DFT results

r²SCAN predicts that Ba2GaNbO6 [Fm-3m] has a compression modulus of 170 GPa. PET-MAD-S 1.6 (machine-learned potential) gives BaTiN2 [I-42d] a compression modulus of 101 GPa. SevenNet-0 (machine-learned potential) predicts that Ag2O2Zn [Ibam, no. 72] has a compression modulus of 28 GPa. GGA-PBEsol gives AlMoNb4 [P4/mmm, no. 123] a compression modulus of 188 GPa. r²SCAN predicts that AgCo2CuO4 [P-6m2, no. 187] has a compression modulus of 196 GPa. GGA-PBEsol gives Be2P3SbSi2 [C2, no. 5] a compression modulus of 87 GPa. HSE06 gives InNi3 [I4/mmm, no. 139] a compression modulus of 166 GPa. GGA-PBEsol predicts that La3S4Y [Cmmm, no. 65] has a compression modulus of 93 GPa. GGA-PBEsol gives AgInMgSe3 [Cm, no. 8] a compression modulus of 51 GPa. HSE06 gives CuHfTi [I4mm, no. 107] a compression modulus of 123 GPa. r²SCAN predicts that GaLuSSe2TeZn [P1, no. 1] has a compression modulus of 32 GPa. GGA-PBEsol predicts that W2IrRu [Cmmm] has a compression modulus of 350 GPa. PET-OMat-S (machine-learned potential) gives MoN3Y [Ama2, no. 40] a compression modulus of 132 GPa. HSE06 predicts that Ca2PdZn2 [Immm, no. 71] has a compression modulus of 46 GPa. MACE-MPA-0 (machine-learned potential) gives ILaO4Sb2 [P4/mmm, no. 123] a compression modulus of 76 GPa. GGA-PBEsol gives BiO4Rb2Sb [C2, no. 5] a compression modulus of 26 GPa. GGA-PBEsol gives HfN6TaZr4 [P3m1, no. 156] a compression modulus of 281 GPa. SevenNet-0 (machine-learned potential) predicts that CoHf2P [Amm2, no. 38] has a compression modulus of 157 GPa. SevenNet-0+D3(BJ) (machine-learned potential) gives Al2K2Se3Te [C2, no. 5] a compression modulus of 26 GPa. SevenNet-l3i5 (machine-learned potential) predicts that CrPt4 [I4/m] (remark: not the ground state) has a compression modulus of 208 GPa. GGA-PBEsol gives Ga3Ir2Ti3 [P-62m, no. 189] a compression modulus of 164 GPa. GGA-PBEsol predicts that B2 PdCu [Pm-3m] has a compression modulus of 184 GPa. GFN1-xTB (tight binding) predicts that Ge3Si3Sn2 [Cm, no. 8] has a compression modulus of 75 GPa. PET-MAD-S 1.6 (machine-learned potential) gives Hg4S2Te3Zn [R3m, no. 160] a compression modulus of 44 GPa.